Calculated properties

## Co2TaAl (P4/mmm)
PBEsol+SOC results
density of electronic states g(E) within roughly 0.2 eV on either side of the Fermi level: 0.723 states/eV per atom

## Cd₂Mg₃S₃Se₂ (Imm2, #44), under biaxial strain of -1.6% in the (010) plane
BEEF-vdW results
directionally averaged hole effective mass (harmonic mean): 0.528 m_e

## Co3Mo2Al (P4/mmm)
r2SCAN results
density of electronic states g(E) within roughly 0.2 eV on either side of the Fermi level: 0.410 states/eV per atom
isotropic shear modulus μ (Hill approximation): 142.6 GPa
isotropic Young's modulus in the Voigt–Reuss–Hill (VRH) scheme: 359.9 GPa
second-order elastic constant C11: 478.3 GPa
second-order elastic constant C12: 120.6 GPa
second-order elastic constant C13: 169.2 GPa

## Sr₂MgO₂I₂ (C2/m, #12)
PBEsol results
average Mg-site bond length (2 nearest neighbors): 1.910 angstrom

## BiAlCl₆ (R3̄, #148)
PBEsol results
remark: doubtful
directionally averaged hole effective mass (harmonic mean): 1.282 m_e

## SrSbVO₅ (P1̄, #2), under biaxial strain of -2% in the (100) plane
PBEsol results
mean atomic volume: 14.9 A^3/atom

## Sn₂CdZnSe₄ (I4̄2m, #121)
r2SCAN results
crystal density: 4.844 g/cm3
mean NN distance: 2.612 angstrom
lattice constant a: 6.134 angstrom
lattice parameter c: 13.32 angstrom
average Sn-site bond length (4 nearest neighbors): 2.906 angstrom

## Ba₃Sc₂Cu₂O₅S₂ (I4/mmm, #139), under biaxial strain of +0.5% in the (110) plane
PBEsol results
directionally averaged hole effective mass (harmonic mean): 1.164 m_e
E_strain: 0.345 meV/atom
mean in-plane stress (negative in compression): 0.870 GPa

## SnSSe (P63mc), +3% biaxial strain in the (0001) plane
rev-vdW-DF2 results
remark: without LO-TO splitting
highest-frequency Γ mode without LO–TO splitting: 289 1/cm

## V₂PdLi (P4/mmm, #123)
LDA results
density of electronic states g(E) within roughly 0.2 eV on either side of the Fermi level: 0.999 states/eV per atom

## Co₃Pd (P6₃/mmc, #194), opposite spins on successive (0001) layers
PBEsol results
net magnetic moment μ: 0.00 Bohr magnetons per atom

## UCoSn₅ (P4/mmm, #123)
r2SCAN results
remark: doubtful
mean atomic volume: 23.0 A^3/atom